Ni(OH)3 [R3], compare: mixture
functional: RPBE against the same mixture
energy in RPBE above the mixture of its competing phases: -16 meV per atom